Calculated properties

With LAK ΔSCF on r²SCAN geometries, we obtain for a-InGaZnO<sub>4</sub> (cooling rate 270 K/ps) (quenched sample no. 4, free of defects) (remark: such values missed their lab check; a learned potential made the glass) a Δ[E<sub>B</sub>(O 1s) − E<sub>B</sub>(In 3d)] (mean binding energies, relative to crystalline In<sub>2</sub>O<sub>3</sub>) of 0.13 eV, an offset of the mean oxygen 1s minus gallium 2p binding-energy difference from the crystalline beta-Ga<sub>2</sub>O<sub>3</sub> value of -0.50 eV and a Δ[E<sub>B</sub>(O 1s) − E<sub>B</sub>(Zn 2p)] (mean binding energies, relative to crystalline ZnO) of -0.39 eV.
Calculations on a-In–Ga–Zn–O with cation ratio In:Ga:Zn = 2:2:1 (quenched sample no. 1, free of defects) with r²SCAN ΔSCF (remark: such values missed their lab check; a learned potential made the glass) yield a Δ[E<sub>B</sub>(O 1s) − E<sub>B</sub>(In 3d)] (mean binding energies, relative to crystalline In<sub>2</sub>O<sub>3</sub>) of 0.09 eV, an offset of the mean oxygen 1s minus gallium 2p binding-energy difference from the crystalline beta-Ga<sub>2</sub>O<sub>3</sub> value of -0.31 eV and a Δ[E<sub>B</sub>(O 1s) − E<sub>B</sub>(Zn 2p)] (mean binding energies, relative to crystalline ZnO) of -0.20 eV.